Computed values

LAK on r²SCAN geometries run on amorphous Ga2O3, Ga atom (neighbours O at 1.84, 1.85, 1.89 and 1.91 Å; nearest metal Ga at 3.01 Å; 4.41 Å from the defect) at an O vacancy with one H 2.5 Å away (charge 0; as H on metal; the missing O was bonded to 3 Ga; the metals nearest to the vacant site are Ga at 1.8 Å, Ga at 1.8 Å, Ga at 2.5 Å, Ga at 3.1 Å and Ga at 3.4 Å) (remark: not checked against measurements; a learned potential made the glass; the isotropic part lacks core polarization; this form is never the stable one in HSE06) finished: isotropic component of the ⁶⁹Ga hyperfine coupling tensor = 89.0 MHz, ⁶⁹Ga hyperfine tensor eigenvalue closest to zero = 84.0 MHz, ⁶⁹Ga hyperfine tensor eigenvalue of second-largest magnitude = 85.0 MHz, principal ⁶⁹Ga hyperfine coupling constant of largest magnitude = 97.0 MHz
HSE06 run on monoclinic HfO2, pair made of an indium-on-hafnium substitution and a carbon-on-oxygen substitution, charge state 0, total spin 1/2, O site with CN = 3 (avg. O–Hf 2.08 Å), point group ≈ C1 finished: total spin population on the C atoms = 0.75 electrons, total spin population on the Hf atoms = 0.05 electrons, total spin population on the In atoms = 0.00 electrons, total spin population on the O atoms = 0.19 electrons
r²SCAN+rVV10 run on pristine monoclinic ZrO2(-111), O atom (bonded to C) of intact adsorbed CO, surface coverage 0.75 nm⁻² finished: internuclear distance of the oxygen-carbon bond = 1.12 Å, vertical position with respect to the top non-H surface atom prior to adsorption = 2.4 Å
PBEsol ΔSCF on HSE06 geometries run on HfO2/SiO2 on s-Si0.75Ge0.25(001) (pseudomorphic to Si), Si atom (bonded to 1 O at 1.68 Å, 1 N at 1.70 Å, 1 Si at 2.31 Å and 1 Ge at 2.33 Å; bonded to the added N; 0.7 Å into the Si0.75Ge0.25 from the Si0.75Ge0.25/SiO2 interface at the channel's upper face) at a Si dangling bond (backed by one Ge, one O and one Si) with added NH2 (charge 0; 0.3 Å into the amorphous SiO2 from the Si0.75Ge0.25/SiO2 interface at the channel's upper face) in a stack (remark: atoms' shifts narrowly missed their lab check; one small model of the interface; the alloy is an ordered stand-in; the frozen core made Si's shifts 12% too large in test molecules) finished: Si 2p XPS chemical shift relative to the average binding energy inside defect-free Si0.75Ge0.25 = 0.98 eV, initial-state component of the Si 2p binding-energy shift, referenced to the average peak position inside the pristine Si0.75Ge0.25 = 0.34 eV, Si 2p core-level shift due to final-state screening, measured from the interior average of the Si0.75Ge0.25 with the defect absent = 0.64 eV
rev-vdW-DF2 run on bond scission in Co(CO)3* to give Co(CO)2* and CO* on Si-terminated CoSi2(111) with a pre-existing Co adlayer of 2.7 atoms per nm², periodic surface cell of 1.12 square nanometres (remark: this method missed its lab check on clean surfaces' barriers) finished: energy barrier for the surface reaction from the adsorbed initial state = 0.11 eV
r2SCAN run on zircon-type HfSiO4, ruthenium at an interstitial site, minimum-energy geometry along the jump path (remark: not checked against measurements) finished: trace of the relaxation volume tensor for q = +2, EF at the VBM = 9.6 Å^3, charge-state +2 relaxation volume, Fermi level pinned to the conduction band edge = 17.6 Å^3
harmonic transition-state theory on RPBE//rev-vdW-DF2 run on Rh(100): Rh(CF3C(O)CC(CF3)O)(CO)2* -> Rh(CO)2* + CF3C(O)CC(CF3)O* (remark: only an estimate, as no saddle converged) finished: log10 k_fwd (s⁻¹) at 200 °C = 6.3, log10 k_fwd (s⁻¹) at 300 °C = 7.5, log10 k_fwd (s⁻¹) at 400 °C = 8.2, lg(k_rev/s⁻¹) at 300 °C, site-normalised, unit coverages = 2.1
ωB97X-D3(BJ) run on vapor-phase ligand metathesis of NbBr5 with BCl3 giving NbBr4Cl and BBrCl2 finished: entropy change of the reaction at 298 K and 1 bar = 16.6 J/(mol K), ZPE contribution to the enthalpy of reaction = -0.2 kJ/mol
r2SCAN run on tetragonal Pt2Si [I4/mmm], freestanding NW (wire axis ∥ [100], D = 0.63 nm), wire stoichiometry Pt5Si3, 8 atoms in the 1D unit cell (remark: partly reconstructed from the ideal cut) finished: average bond length change upon relaxation from the ideal cut = -2.4 %, largest center-to-center distance between atoms across the nanowire = 4.9 Å
PBEsol run on a single N adatom on W(211) finished: minimum adatom–W distance at the TS of the lowest-barrier hop = 1.93 Å, zTS − z_top(clean) for the lowest-barrier hop = 0.53 Å, Bader charge in the transition state (TS) of the easiest hop = -1.25 e, Hirshfeld spin moment (absolute value) of the diffusing adatom at the top of the lowest hopping barrier = 0.00 Bohr magnetons
TASK run on silicon substituting for hafnium near the interface of amorphous HfO2 on amorphous InGaZn4O7, 2.5 Å from interface 1 in a-HfO2, coordinated by 7 O (remark: one site in one model; includes a wider rearrangement of the stack; involves a charge at which the stack's own anions bond to each other; not converged with the cell's size; the same calculation in HSE06 missed its lab check) finished: (+2/0) charge transition level above the VBM of amorphous InGaZn4O7 = 0.49 eV
PBEsol on HSE06 geometries run on GaN, pair made of a zinc-on-gallium substitution and a calcium-on-gallium substitution, charge -1, spin 1/2, about Cs symmetry, nucleus: N with 3 Ga at 1.91 to 1.92 Å and 1 Zn at 2.00 Å, 3.11 Å from the atom with the most spin, mean of 2 alike finished: ¹⁴N isotropic hyperfine coupling constant = 2.14 MHz, nitrogen-14 anisotropic hyperfine parameter (A∥ − a)/2 = 2.33 MHz, ¹⁴N quadrupole coupling constant e²qQ/h = -0.62 MHz, spin density integrated over the atom's Voronoi cell = 0.045 electrons
PBEsol ΔSCF on r²SCAN+rVV10 geometries run on Si0.5Ge0.5(100) with Si–OH and Ge–H on every dimer, alternating sides along the dimer row, O atom (bonded to 2 Si of the surface) of adsorbed atomic O, surface coverage 0.82 nm⁻² (remark: not checked against measurements; one random arrangement of the alloy; a bond of the surface opens) finished: O 1s core-level shift with respect to O bound to 2 H atoms in gaseous H2O = -4.27 eV
r²SCAN+rVV10 run on bare anatase TiO2(101), reaction Ti* + ZrCl4(g) → [1 Zr in Ti's place]* + TiCl4(g) at a top Ti atom (originally bonded to 5 O), 1.55 nm² cell (remark: not checked against measurements) finished: ΔE_conv = 0.19 eV
r2SCAN run on substitutional V on the Ta site in amorphous TaC, arithmetic mean over sites (remark: not checked against measurements; a learned potential made the glass; sites were chosen for an easy hop of the host's atom) finished: activation barrier for a jump into an adjacent vacant Ta site = 0.94 eV
r²SCAN molecular dynamics run on (OH + H)/Si(100)-(2×1) (one pair per dimer, all OH on one side of the row, then OH → F at 3.4 nm⁻²), recoil ejection of SiF from the surface, 8.666 eV of recoil energy imparted along the outward normal to the entire SiF moiety, attached via 3 Si–Si bonds with its Si lying 1.51 Å beneath the topmost atom, 1.18 nm² simulation cell, 0 K, single run finished: sphere-integrated magnetic moment on the SiF fragment after 100.3 fs = 0.00 Bohr magnetons, sphere-integrated magnetic moment on the SiF fragment after 125.8 fs = 0.21 Bohr magnetons, sphere-integrated magnetic moment on the SiF fragment after 155.8 fs = 0.27 Bohr magnetons
r²SCAN+rVV10 run on bare β-Si3N4(0001), etch step *Si + *NH2 + HBr(g) → *Si-Br + NH3(g) (HBr turning NH2 into NH3; once the site has reacted with 2 HBr), 1.50 nm² cell (remark: the surface is metastable, as it has a lower form) finished: ZPE correction to Ea (adsorbed state → TS) = -0.04 eV, ZPE correction to ETS (referenced to the separated reactants) = 0.03 eV, zero-point vibrational energy (ZPVE) correction to the pre-reaction adsorption energy = 0.07 eV
HSE06-D3(BJ)//r²SCAN+rVV10 with a ωB97M-V cluster correction run on α-quartz SiO2(0001) with 9.7 geminal silanols per nm², etch step (*O)2SiF(OH) + HF(g) + NH3(g) → (*O)2SiF2 + H2O(g) + NH3(g) (HF replacing OH, with NH3 as the proton's relay), 1.44 nm² cell (remark: r2SCAN+rVV10 missed its lab check on barriers; a higher saddle may lie on the way; a proton is already shared or passed in the adsorbed state; the saddle covers only a later part of the step; the saddle may be that of another motion) finished: E_act (adsorbed reactants → TS) = 0.67 eV, ΔE_overall (maximum of later-state minus earlier-state energy, incl. desorption) = 1.36 eV
r²SCAN+rVV10 run on Dy-substituted rutile TiO2 with interstitial hydrogen (16-f.u. supercell, 1 Dy_Ti, 1 H_i), stress-free P1 cell, most stable atomic arrangement found, axes from the ideal rutile unit cell (a ≤ b) (remark: not checked against measurements; the rutile cell can't hold a distortion that may lower it; the cell is polar, so this may be a frozen ferroelectric's response; undoped rutile TiO2 comes out much too soft; includes local shifts around the defects) finished: ionic polarisation using formal charges = 7.4 μC/cm²
HSE06 run on rutile GeO2 [P42/mnm], Zn on Ge's site, charge 0, spin 1, about Cs symmetry, nucleus: O with 3 Ge at 1.89 to 1.90 Å, 2.63 Å from the atom with the most spin, mean of 2 alike finished: oxygen-17 hyperfine interaction tensor eigenvalue closest to zero = 0.79 MHz, oxygen-17 hyperfine interaction tensor eigenvalue with the middle absolute value = 1.05 MHz, principal component of A(¹⁷O) with the largest absolute value = -7.64 MHz, core correction A1c to the ¹⁷O Fermi-contact hyperfine coupling = 2.32 MHz
LAK on r²SCAN geometries run on amorphous In-Ga oxide (In:Ga = 2:1), In atom (neighbours O at 2.06, 2.08, 2.08, 2.13 and 2.26 Å; nearest metal In at 3.10 Å; 2.07 Å from the defect) at an O vacancy (charge +2; the missing O was bonded to 2 In and 2 Ga; nearest metals In at 2.1 Å, Ga at 2.2 Å, In at 2.2 Å, Ga at 2.5 Å and Ga at 3.7 Å) (remark: such values missed their lab check, which had only other elements; a learned potential made the glass) finished: C_Q(¹¹⁵In) = -156 MHz, EFG asymmetry parameter η = 0.85
rev-vdW-DF2 run on reaction Ir(CH2CHCHCH2)(Cp)* → Ir(CH2CHCCH2)(Cp)* + H* on Ir(111) precovered with 5.6 NH per nm², periodic surface cell of 1.61 square nanometres (remark: this method missed its lab check on clean surfaces' barriers; the layer rearranges into a lower form than its reference; the layer has a lower arrangement that the search missed; counts from the reactant's rearranged layer; the top may be too high, as its layer is in a higher form than the reactant's; the search may have missed a lower arrangement of the layer) finished: energy barrier for the surface reaction from the adsorbed initial state = 1.09 eV
r²SCAN on HSE06 geometries run on AlN, pair made of an aluminum vacancy defect and a zirconium-on-aluminum substitution, charge 0, spin 1, about Cs symmetry, nucleus: Zr with 5 N at 1.95 to 2.57 Å, part of the defect, 4.27 Å from the atom with the most spin (remark: the isotropic part lacks core polarization; in a test radical the isotropic part was over 25% off the all-electron value) finished: axial hyperfine parameter b of ⁹¹Zr (defined by A∥ = a + 2b) = -0.37 MHz
r²SCAN ΔSCF on HSE06 geometries run on interface model of orthorhombic Hf0.5Zr0.5O2(100) on a-SiO2, Hf atom (bonded to 6 O at 1.96 to 2.81 Å and 1 H at 1.99 Å; bonded to the added H; 1.2 Å into the orthorhombic Hf0.5Zr0.5O2 from the interface) at an O vacancy with added 2 H (charge +2; 0.7 Å into the amorphous SiO2 from the interface) in a stack (remark: atoms' shifts narrowly missed their lab check; one small model of the interface; the alloy is an ordered stand-in; includes a wider rearrangement of the stack; the frozen core made Hf's shifts 21% too large in test molecules) finished: Hf 4f chemical shift relative to the same atom in the absence of the defect = 0.24 eV
HSE06 run on α-Al2O3 [R-3c], La on Al's site next to interstitial O, charge +2, spin 1, about C1 symmetry, nucleus: O with 1 O at 1.32 Å, 1 Al at 1.79 Å and 1 La at 2.52 Å, part of the defect, 3.96 Å from the atom with the most spin finished: ¹⁷O isotropic hyperfine coupling constant = -21.1 MHz, uniaxial hyperfine constant b of the oxygen-17 nucleus (A∥ = a + 2b) = -46.4 MHz, oxygen-17 quadrupole coupling constant (QCC) = 14.6 MHz, EFG asymmetry parameter η = 0.84, spin density integrated over the atom's Voronoi cell = 0.507 electrons, atomic s spin population ρs (PAW sphere) = 0.008 electrons
rev-vdW-DF2 run on the reaction BH3* + Br* → BH2* + HBr* on Mo(321) precovered with 6.3 Br per nm², 1.11 nm² cell (remark: not checked against measurements) finished: reaction energy at infinite separation of the adsorbed species = 1.51 eV
harmonic transition-state theory on rev-vdW-DF2 run on reaction Ru(C6H6)(chd)* → Ru(chd)* + C6H6* on Al-terminated RuAl(100) precovered with 16.1 H per nm², 1.61 nm² cell, chd: 1,3-cyclohexadiene (remark: this method missed its lab check on clean surfaces' barriers; any barrier to entering the layer is left out; DFT didn't follow the whole path; may be too fast, as any rise to the separated fragments isn't counted) finished: log10 of the reactive sticking coefficient at 300 °C, neglecting site blocking by the layer = -1.4
PBEsol ΔSCF on r²SCAN+rVV10 geometries run on bare Al(111) slab, W atom (bonded to 5 Cl, and to 4 Al of the surface) of intact adsorbed WCl5, surface coverage 0.91 nm⁻² (remark: not checked against measurements; may be in another magnetic state; less sure for a transition metal in a compound) finished: XPS chemical shift of W 4f7/2 vs. W bonded to 6 F in WF6(g) (adsorbate-free surface work function added) = -9.53 eV
ωB97M-V//ωB97X-D3(BJ) run on the gas-phase ligand exchange Hf(N(CH3)2)3Cp + BH3 → HfH(N(CH3)2)2Cp + BH2N(CH3)2 (remark: not checked against measurements) finished: H(products) − H(reactants) at 298 K = -82.8 kJ/mol, reaction free energy ΔG at 100 °C and 1 bar = -87.8 kJ/mol, reaction free energy ΔG at 200 °C and 1 bar = -89.8 kJ/mol, reaction free energy ΔG at 300 °C and 1 bar = -91.8 kJ/mol, reaction free energy ΔG at 400 °C and 1 bar = -93.9 kJ/mol
r2SCAN run on monoclinic InGaZnO4 [P2/m], pair made of an indium vacancy defect and a magnesium-on-zinc substitution, with an ordered cation distribution, In sublattice site surrounded by 6 O at 2.19 Å on average, net spin moment 1 μB when the charge is -2 and 0 μB when it is -3 (remark: the same atoms are lower as another defect; the pair isn't bound at some charges; from an extrapolated curve; such barriers missed their lab check, and real ones can be far lower) finished: electron capture barrier from Marcus theory (initial charge state -2) = 0.35 eV, classical hole-capture energy barrier from the crossing of the configuration-coordinate curves, initial charge -3 = 0.07 eV, Marcus barrier for hole capture in charge state -3 = 0.04 eV
PBE0-D3(BJ)//ωB97X-D3(BJ) run on intermediate of the gas-phase reaction Hf(N(CH3)2)3Cp + Si(NH2)4 → Hf(N(CH3)2)2(NH2)Cp + Si(NH2)3(N(CH3)2), singlet, with both the old and the new bonds; second reactant: a molecular model of an amino group; surface modeled: silicon nitride (remark: not checked against measurements) finished: relative enthalpy at 298 K (vs. separated reactants) = -34.9 kJ/mol
optB88-vdW//rev-vdW-DF2 run on reaction 4 W(s) + B2H6(g) → 2 W2B(s) + 3 H2(g) (remark: not checked against measurements) finished: electronic reaction energy ΔEr = -1.29 eV, Gibbs free energy of reaction at 200 °C and 1 bar partial pressure of each gas = -2.70 eV, Gibbs free energy of reaction at 300 °C and 1 bar partial pressure of each gas = -2.92 eV, Gibbs free energy of reaction at 400 °C and 1 bar partial pressure of each gas = -3.15 eV